Computed values

We ran r2SCAN + spin-orbit coupling on electron transport in monoclinic AgAlGe2O6 in C2/c and found that its Seebeck coefficient (1e+18 cm⁻³ doping, 300 K) is -380 μV/K, its Seebeck coefficient (1e+19 cm⁻³ doping, 300 K) is -191 μV/K and its Seebeck coefficient (1e+20 cm⁻³ doping, 300 K) is -58 μV/K. When hole carriers in rhombohedral CaBi2ZrO6 in R3 is calculated with HSE06 + spin-orbit coupling (remark: The holes are so heavy that they may hop rather than move in bands, which the calculation assumes), the Seebeck coefficient (1e+18 cm⁻³ doping, 300 K) is 743 μV/K, the Seebeck coefficient (1e+19 cm⁻³ doping, 300 K) is 544 μV/K, the Seebeck coefficient (1e+20 cm⁻³ doping, 300 K) is 347 μV/K and the Seebeck coefficient (1e+21 cm⁻³ doping, 300 K) is 155 μV/K.